wurtzite GaN [P63mc], As on N's site next to interstitial Be, charge +2, Cs symmetry, local vibrational mode: the 7th highest of 7, mostly of atoms other than the defect's Be, in a phonon gap / DFT-r2SCAN / share of the mode's kinetic energy (on a nearby As): 0.47 / share of the mode's kinetic energy (on a Ga 2.59 Å from the defect's Be, the higher in share of 2 such): 0.26 / share of the mode's kinetic energy (on a Ga 2.59 Å from the defect's Be, the lower in share of 2 such): 0.16